MgZnW2O8 [P2] by PBE => hole eff. mass (directional harmonic avg.) 2.394 mₑ, polycrystalline shear modulus in the Voigt-Reuss-Hill approximation 53.47 GPa, VRH-averaged elastic modulus E 141.8 GPa, νH 0.326, longitudinal wave speed cL in a polycrystal 5.391 km/s
rhombohedral FeCoNi2 [R3m, #160] by PBEsol => V/N 10.8 A^3/atom